formula, theory, energy from the start [eV]
"Si: the Si(001) surface with 2 O and 4 H added, and 2 Si removed, structure a33fc3", PBEsol, -0.42